Calculated properties

At the r²SCAN+rVV10//rev-vdW-DF2 level, the reaction Cu(dmap)* → Cu(CH3N(CH2)CH2CH(CH3)O)* + H* on Al/Cu-terminated θ-CuAl2(101) (dmap: 1-dimethylamino-2-propoxide) (remark: this method puts whole depositions too far uphill; the surface itself rearranges) shows a reaction energy (each species adsorbed separately) of 0.27 eV.
According to RPBE//rev-vdW-DF2, SiHCl3* → SiCl3* + H* on O-precovered, Si-terminated tetragonal WSi2(112) (12.9 O/nm²) (slab area 1.24 × 10⁻¹⁴ cm² per cell) (remark: not checked against measurements; the surface itself rearranges; may include a further rebuilding of the surface) has a reaction energy (each species adsorbed separately) of 0.00 eV.
According to rev-vdW-DF2, the reaction CH3CH2OH* → CH2CH2OH* + H* on Mo(110) precovered with 2.3 (EtCp) per nm² (1.75 nm² cell) (remark: not checked against measurements) has a reaction energy (each species adsorbed separately) of -0.18 eV.
According to HSE06-D3(BJ)//r²SCAN+rVV10, the etch step (*Sb)2(*SbH)GaCl → the surface without it + GaCl(g) (GaCl leaving; once the site has reacted with 1 HCl) on clean GaSb(110) surface (periodic surface cell, 1.58 nm² in area) (remark: not checked against measurements) has a reaction energy (to the separated products) of 2.38 eV and a desorption energy of the gaseous product of 1.18 eV.
According to optB88-vdW//rev-vdW-DF2, CH3CH2CH2C* dissociation to CH3CH2CHC* + H* over Si-terminated HfSi(210) (lattice constants b < c < a) (remark: not checked against measurements) has a reaction energy (each species adsorbed separately) of 0.15 eV.
According to r²SCAN+rVV10//rev-vdW-DF2, the decomposition of surface-bound CCHCO to surface-bound CCHC and oxygen adatom on Ir(100) (remark: not checked against measurements) has a reaction energy (each species adsorbed separately) of 0.62 eV.
According to rev-vdW-DF2, the reaction Ta(CH3)(NH3)Cl2* → Ta(CH3)(NH2)Cl2* + H* on N-terminated ε-TaN(10-11) (remark: this method puts whole depositions too far uphill) has a reaction energy (each species adsorbed separately) of -1.26 eV.
At the r²SCAN+rVV10 level, the ligand transfer F* + HBr → Br* + HF, which hands Br to a top Al atom (originally bonded to 5 F) on α-AlF3(01-12) at its fivefold site (1.92 nm² cell) (remark: not checked against measurements; the ligand ends on another atom) shows a reaction energy (from the separated reactants to the separated products) of 0.38 eV.
At the r²SCAN+rVV10//rev-vdW-DF2 level, the reaction CH3CH(CH3)NCHCH3* → CH3CH(CH3)NCCH3* + H* on Co/Si-terminated CoSi2(110) (remark: not checked against measurements) shows a reaction energy (each species adsorbed separately) of -0.23 eV.
At the RPBE//rev-vdW-DF2 level, SiH2I2* → SiH2I* + I* on the Mo/Si-terminated (110) surface of tetragonal MoSi2 (remark: not checked against measurements) shows a reaction energy (each species adsorbed separately) of -0.19 eV.
At the r²SCAN+rVV10 level, the reaction Se-Se + H2 → Se-H + H-Se of one molecule with one Se-Se bond in amorphous GeSe2 network (one 2.34 Å bond taken as representative, with the attacked Se bonded to 1 Se and 1 Ge and the leaving Se bonded to 1 Se and 1 Ge at an angle of 102° to the bond) (remark: this method missed its lab check on reaction energies; a learned potential made the glass) shows a reaction energy (from the free gas and the empty glass, negative if favourable) of 0.15 eV.
At the RPBE//rev-vdW-DF2 level, the surface reaction SiH3CH3(a) → CH3(a) + SiH3(a) on Si-terminated NbSi2(10-12) with Br preadsorbed at 6.5 atoms nm⁻² (slab area 1.53 × 10⁻¹⁴ cm² per cell) (remark: not checked against measurements; the surface itself rearranges; an adsorbed state may be short-lived) shows a reaction energy (each species adsorbed separately) of 1.02 eV.